Computed values

Crystal & Space group & System & Functional & Remark & Ground-state partial charge on zirconium from Bader analysis [e] & Bader charge difference Δq of Zr (defective minus pristine crystal) [e] \\
\hline
monoclinic ZrO2 & P21/c & Ca on Zr's site next to a vacancy of O, charge -2, on the O site with 3 Zr at 2.05 to 2.16 Å, atom: Zr with 6 O at 2.05 to 2.33 Å, 2.0 Å from the defect & r2SCAN meta-GGA & the vacancy's electrons may be shared out unevenly & 2.07 & -0.59 \\